DFT results

Compound  Case  Functional  Remark  Average DOS within approximately ±0.4 eV of the Fermi level [states/eV per atom]
PtCoO2 delafossite  N substitutional on O, 12.5% N  RPBE  doubtful  0.370